(100) Al3Ga2Zn2 surface (space group C2/m, No. 12), slab thickness = 22.8 Å | r2SCAN+SOC | surface energy σ: 0.8 J m-2
(010) BiFO3S surface (space group P2_1/m, No. 11), slab thickness = 14.2 Å | DFT (LDA) | ionization energy: 6.2 eV